Simulation summary

Crystal; Case; Theory; Aluminum-27 nuclear quadrupole coupling eQV_zz/h [MHz]; ∫(ρ↑ − ρ↓) dV over the atom's Voronoi cell [electrons]
AlN; (Li(Al) + B(Al)) complex, charge 0, spin 1, about C1 symmetry, nucleus: Al with 4 N at 1.87 to 1.91 Å, 4.73 Å from the atom with the most spin; DD-PBE0 on HSE06 geometries; 5.13; -0.003